SrCa2ZnN (Pmmm, #47), substitutional potassium on the strontium site, 1 in every 6 substituted
functional: PBEsol
density of electronic states g(E) within roughly 0.4 eV on either side of the Fermi level: 0.689 states/eV per atom